DFT results

- TiHfS2Se2 (C2/m), phosphorus incorporated on the sulfur sublattice (P_{S}), sublattice concentration 1/12: PET-MAD-S 1.6+D3(BJ) (machine-learned potential) substitution energy 2.38 eV
- Al2S2ClBr (Cm), N substituting for S (site 2 of 2), 1 in 12: HSE06+D3(BJ) (remark: doubtful: it includes the strain energy of another functional's geometry) substitution energy 2.50 eV